{"compound": "AlN(10-10) whose top Al and N atoms carry one OH and one H respectively, after Br has displaced 4.3 OH per nm²", "system": "surface unit cell of 0.93 nm²", "method": "r²SCAN+rVV10", "remark": "from a provisional projection; the starting surface has a lower form", "mean ICOHP of the intact back bonds to N before the modification (surface Al bonded to 1 Br of the added atoms) [eV]": -5.43, "mean ICOHP of the intact back bonds to N after the modification (surface Al bonded to 1 Br of the added atoms) [eV]": -5.38}
{"compound": "Br-substituted β-Si3N4(0001) (rearranged, initially clean, 1.3 N replaced per nm², 3 Br per replaced N)", "system": "surface unit cell of 1.50 nm²", "method": "r²SCAN+rVV10", "remark": "a rebuilt layer, which a real surface needn't reach; from a provisional projection", "mean ICOHP of the intact back bonds to N before the modification (surface Si bonded to 1 Br of the added atoms) [eV]": -7.50, "mean ICOHP of the intact back bonds to N after the modification (surface Si bonded to 1 Br of the added atoms) [eV]": -7.89}